Calculated properties

| Compound | Case | Functional | Remark | Result |
|---|---|---|---|---|
| a-Ga-Zn-O (cation ratio Ga:Zn = 1:5) | Zn atom (bonded to 4 O; 3.93 Å from the defect) at an O vacancy holding two H (charge 0; as two H on metals; the missing O was bonded to 4 Zn; nearest metals Zn at 1.6 Å, Zn at 2.1 Å, Zn at 2.1 Å, Zn at 2.7 Å and Zn at 3.5 Å) | HSE06 on r2SCAN geometries | such values missed their lab check; a learned potential made the glass; includes a lasting rearrangement of the glass | electric quadrupole interaction constant C_Q(⁶⁷Zn) -24.2 MHz |
| a-Ga-Zn-O (cation ratio Ga:Zn = 1:2) | Zn atom (bonded to 4 O; 3.67 Å from the defect) at an O vacancy holding one H (charge -1; as H on metal; the missing O was bonded to 3 Ga; nearest metals Ga at 1.5 Å, Ga at 1.9 Å, Ga at 2.0 Å, Zn at 2.5 Å and Zn at 3.4 Å) | LAK on r2SCAN geometries | such values missed their lab check; a learned potential made the glass; it may ionize in a larger cell; metals trap two of the electrons, and in HSE06 such forms are almost never as stable as charge +1 | electric quadrupole interaction constant C_Q(⁶⁷Zn) 19.0 MHz |
| a-InGaZnO (In:Ga:Zn = 1:1:2) | Zn atom (bonded to 4 O; 3.67 Å from the defect) at an O vacancy (charge 0; the missing O was bonded to 2 In and 1 Ga; nearest metals Ga at 1.5 Å, In at 1.7 Å, In at 2.2 Å, Ga at 3.3 Å and Ga at 3.5 Å) | r2SCAN meta-GGA | such values missed their lab check; a learned potential made the glass | electric quadrupole interaction constant C_Q(⁶⁷Zn) 22.6 MHz; EFG tensor asymmetry 0.89 |
| a-InGaZnO (In:Ga:Zn = 1:3:6) | Zn atom (bonded to 4 O; 3.88 Å from the defect) at interstitial H (charge +1; as a hydroxyl; nearest metals Ga at 2.2 Å, Zn at 2.3 Å, Zn at 2.3 Å, Zn at 2.7 Å and Zn at 2.8 Å) | LAK on r2SCAN geometries | such values missed their lab check; a learned potential made the glass; includes a lasting rearrangement of the glass | electric quadrupole interaction constant C_Q(⁶⁷Zn) 40.1 MHz |
| a-In-Zn-O (cation ratio In:Zn = 1:3) | Zn atom (bonded to 4 O; to 5 O without the defect; 2.65 Å from the defect) at interstitial H (charge -1; as a hydroxyl; nearest metals Zn at 2.5 Å, Zn at 2.6 Å, Zn at 2.7 Å, Zn at 2.7 Å and Zn at 2.8 Å) | LAK on r2SCAN geometries | such values missed their lab check; a learned potential made the glass; it may ionize in a larger cell; metals trap two of the electrons, and in HSE06 such forms are almost never as stable as charge +1; includes a lasting rearrangement of the glass | electric quadrupole interaction constant C_Q(⁶⁷Zn) 19.5 MHz |
| a-InGaZnO (In:Ga:Zn = 2:1:3) | Zn atom (bonded to 4 O; to 5 O without the defect; 2.32 Å from the defect) at an O vacancy (charge 0; the missing O was bonded to 3 In and 1 Zn; nearest metals In at 1.9 Å, Zn at 2.3 Å, In at 2.4 Å, In at 2.5 Å and Zn at 2.8 Å) | LAK on r2SCAN geometries | such values missed their lab check; a learned potential made the glass; it may ionize in a larger cell | electric quadrupole interaction constant C_Q(⁶⁷Zn) -20.8 MHz |
| a-In-Zn-O (cation ratio In:Zn = 1:2) | Zn atom (bonded to 5 O at 1.94 to 2.45 Å), defect-free, quenched sample 3 | r2SCAN meta-GGA | such values missed their lab check; a learned potential made the glass | electric quadrupole interaction constant C_Q(⁶⁷Zn) -12.1 MHz; EFG tensor asymmetry 0.40 |
| a-InGaZnO (In:Ga:Zn = 1:1:4) | Zn atom (bonded to 4 O at 1.91 to 2.08 Å), defect-free, quenched sample 5 | HSE06 on r2SCAN geometries | such values missed their lab check; a learned potential made the glass | electric quadrupole interaction constant C_Q(⁶⁷Zn) 24.3 MHz |
| a-InGaZnO (In:Ga:Zn = 5:1:3) | Zn atom (bonded to 4 O; 2.48 Å from the defect) at interstitial H (charge -1; as H on metal; nearest metals Zn at 1.7 Å, In at 1.9 Å, Zn at 2.5 Å, Ga at 2.9 Å and In at 3.2 Å) | HSE06 on r2SCAN geometries | such values missed their lab check; a learned potential made the glass; usually not the lowest form at this charge | electric quadrupole interaction constant C_Q(⁶⁷Zn) -24.9 MHz |
| a-InGaZnO (In:Ga:Zn = 2:1:2) | Zn atom (bonded to 4 O at 1.92 to 2.03 Å), defect-free, quenched sample 6 | r2SCAN meta-GGA | such values missed their lab check; a learned potential made the glass | electric quadrupole interaction constant C_Q(⁶⁷Zn) -17.5 MHz; EFG tensor asymmetry 0.54 |
| a-Ga-Zn-O (cation ratio Ga:Zn = 1:1) | Zn atom (with a share of the trapped electrons; neighbours O at 1.96, 2.08 and 2.09 Å; nearest metal Zn at 2.39 Å; 1.78 Å from the defect) at an O vacancy holding one H (charge -1; as H on metal; the missing O was bonded to 1 Ga and 3 Zn; nearest metals Zn at 1.7 Å, Ga at 1.7 Å, Zn at 1.8 Å, Zn at 2.1 Å and Zn at 3.7 Å) | LAK on r2SCAN geometries | such values missed their lab check; a learned potential made the glass; it may ionize in a larger cell; metals trap two of the electrons | electric quadrupole interaction constant C_Q(⁶⁷Zn) -21.5 MHz; EFG tensor asymmetry 0.08 |
| a-In-Zn-O (cation ratio In:Zn = 1:1) | Zn atom (bonded to 4 O and 1 H; to 5 O without the defect; 2.10 Å from the defect) at an O vacancy holding one H (charge -1; as H on metal; the missing O was bonded to 1 In and 3 Zn; nearest metals Zn at 2.2 Å, Zn at 2.2 Å, Zn at 2.2 Å, In at 2.3 Å and Zn at 2.7 Å) | r2SCAN meta-GGA | such values missed their lab check; a learned potential made the glass; it may ionize in a larger cell; metals trap two of the electrons, and in HSE06 such forms are almost never as stable as charge +1; the sign means little, as η is near 1 | electric quadrupole interaction constant C_Q(⁶⁷Zn) -27.9 MHz; EFG tensor asymmetry 0.93 |